r²SCAN + SOC + Boltzmann transport with a constant mean free path gives ZrCuGe (Pnma) (r2SCAN structure, axes b < a < c) (remark: the same calculation in r2SCAN missed its lab check) a Hall carrier concentration nH at 295 K (from the magnitude of the mean RH) of 2.35 ×10²² cm⁻³ and a Hall mobility per nm of mean free path at 295 K of 1.32 cm2/V·s.
HSE06 + Boltzmann transport with a constant mean free path predicts that hexagonal close-packed thallium metal (r2SCAN structure) (remark: the same calculation in r2SCAN missed its lab check) has a Hall carrier concentration nH at 295 K (from the magnitude of the mean RH) of 4.21 ×10²² cm⁻³ and a Hall mobility per nm of mean free path at 295 K of 1.34 cm2/V·s.
PBEsol + Boltzmann transport with a constant mean free path gives Lu₅Sn₃ (P6₃/mcm) (r2SCAN structure) (remark: the same calculation in r2SCAN missed its lab check; may not be converged) a Hall carrier concentration nH at 295 K (from the magnitude of the mean RH) of 0.553 ×10²² cm⁻³ and a Hall mobility per nm of mean free path at 295 K of 3.00 cm2/V·s.
r²SCAN + Boltzmann transport with a constant mean free path gives LaPd₂In (P6₃/mmc) (r2SCAN structure) (remark: this method missed its lab check) a Hall carrier concentration nH at 295 K (from the magnitude of the mean RH) of 2.41 ×10²² cm⁻³ and a Hall mobility per nm of mean free path at 295 K of 1.83 cm2/V·s.